Task: estimate the DFT-r2SCAN result for Co9Ge4B2 (I-42m).
Answer: logarithmic derivative of the magnetic moment with respect to volume 1.65 and B 203 GPa

Q: What does DFT-HSE06 give for Fr₂NaEuCl₆ (No. 225)?
A: The computed electronic band gap is 2.51 eV.